Crystal & Symmetry & System & Theory & Remark & Work function φ [eV] \\
\hline
Mn4CuAl5 & P4/mmm, No. 123 & (110) face, 5.8 Å thick film & r²SCAN & doubtful & 4.55 \\
Sr5CaZn4 & P4/mmm & (101) surface, 11.3 Å film & r²SCAN+D3(BJ)-ATM & - & 3.02 \\
MgAgBi & - & (110) film, about 12 Å thick, with Hg for the outermost Ag & optB88-vdW & - & 3.91 \\
Hf3Zn2 & P4/mmm, No. 123 & (101) face, 6.3 Å thick film & optPBE-vdW & - & 4.27 \\
TaAuAl & P4/nmm & (100) surface, 8.5 Å film & r²SCAN & - & 4.05 \\
ScTiN & Pnma, No. 62 & (100) face, 5.3 Å thick film & MS-PBEl & doubtful: the cells may differ in a second way, such as a distortion that only some of them made, so their differences needn't come from the stated change & 3.13 \\
ZrPt2Se4Te2 & Cm, No. 8 & two-dimensional (2D) nanosheet, 1L & rVV10 & doubtful & 4.91 \\
La5RuSn2 & Pbam, No. 55 & (010) face, 12.5 Å thick film & HSE12s & - & 2.89 \\